First-principles data

| Formula | Space group | System | Method | Remark | Result |
|---|---|---|---|---|---|
| ordered Ge₀.₂₅Si₀.₇₅ | R3m | +3% biaxial strain in the (0001) plane, other dimensions held | Tersoff (force field) | - | energy relative to the unstrained cell 25.00 meV/atom; mean in-plane stress, positive in tension 6.065 GPa |
| Ba₄InNbO₈ | C2/m | +1% biaxial strain in the (100) plane | PBE | - | energy relative to the unstrained cell 1.509 meV/atom; mean in-plane stress, positive in tension 1.597 GPa |
| ordered Hg₀.₂Zn₀.₈S | R3m | +1% uniaxial strain along [1-100], other dimensions held | MACE-MPA-0 (machine-learned potential) | - | energy relative to the unstrained cell 0.696 meV/atom; uniaxial stress, positive in tension 1.030 GPa |
| monoclinic gallium oxide | - | +1.5% biaxial strain in the (001) plane | PBE+D3(BJ) | - | energy relative to the unstrained cell 4.694 meV/atom; mean in-plane stress, positive in tension 4.450 GPa |
| VNbS₄ | - | sheet, -2% uniaxial strain along a shortest lattice vector | LDA | doubtful | energy relative to the unstrained cell 3.649 meV/atom; uniaxial stress, positive in tension -2.125 N/m |
| zincblende aluminum antimonide | - | +0.8% uniaxial strain along [110] | PBE+D3(BJ) | - | energy relative to the unstrained cell 0.439 meV/atom; uniaxial stress, positive in tension 0.613 GPa |
| wurtzite copper(I) chloride | - | +1% biaxial strain in the (0001) plane | PET-OMat-S (machine-learned potential) | - | energy relative to the unstrained cell 0.704 meV/atom; mean in-plane stress, positive in tension 0.597 GPa |
| TaMnB₄ | R3m | +1% biaxial strain in the (0001) plane | MACE-MPA-0 (machine-learned potential) | - | energy relative to the unstrained cell 3.119 meV/atom; mean in-plane stress, positive in tension 5.615 GPa |
| sodium lanthanum titanate (NaLaTi₂O₆) | I4̄2m | -2.25% uniaxial strain along [001] | PBE | - | energy relative to the unstrained cell 5.138 meV/atom; uniaxial stress, positive in tension -6.437 GPa |
| Sb₂Se₂Te | R3m | +2% biaxial strain in the (0001) plane, other dimensions held | PBE+D3(BJ) | - | energy relative to the unstrained cell 7.454 meV/atom; mean in-plane stress, positive in tension 2.092 GPa |
| B4 zinc oxide | - | +3% biaxial strain in the (0001) plane | WC | - | energy relative to the unstrained cell 12.09 meV/atom; mean in-plane stress, positive in tension 5.526 GPa |
| orthorhombic perovskite yttrium scandate | - | +1.5% biaxial strain in the (001) plane | MACE-MPA-0 (machine-learned potential) | - | energy relative to the unstrained cell 4.986 meV/atom; mean in-plane stress, positive in tension 4.152 GPa |
| IrCuAl₂ | P4/mmm | -1% biaxial strain in the (100) plane | PET-OMat-S (machine-learned potential) | - | energy relative to the unstrained cell 1.747 meV/atom; mean in-plane stress, positive in tension -2.020 GPa |
| lithium bismuthide (Li₃Bi) | P6₃/mmc | +1.6% uniaxial strain along [11-20] | LDA | - | energy relative to the unstrained cell 1.021 meV/atom; uniaxial stress, positive in tension 1.088 GPa |
| Pt₃Ta₂Se₈ | Pbam | -3% biaxial strain in the (001) plane, other dimensions held | SevenNet-0+D3(BJ) (machine-learned potential) | - | energy relative to the unstrained cell 17.96 meV/atom; mean in-plane stress, positive in tension -5.239 GPa |
| Al2PSb | R3m | -0.5% biaxial strain in the (0001) plane | LDA | - | energy relative to the unstrained cell 0.544 meV/atom; mean in-plane stress, positive in tension -0.745 GPa |